Crystal, Symmetry, Case, Theory, Mean outward shift of the defect site's first shell of neighbours [Å], Largest shift of a host atom [Å]
TaV5C6, C2/m, "neutral V vacancy (site 3 of 3), 36-atom cell", r2SCAN, 0.026, 0.128
CaLaY2Ru, P4/mmm, "neutral Ca vacancy, 30-atom cell", r2SCAN, -0.019, 0.213
Hf2Mn3Ga, #166, "neutral hafnium on the manganese site, 24 atoms/cell", PBEsol, 0.102, 0.123
Rh2ZnIn2, #127, "neutral zinc on the indium site, 30 atoms/cell", r2SCAN, -0.034, 0.077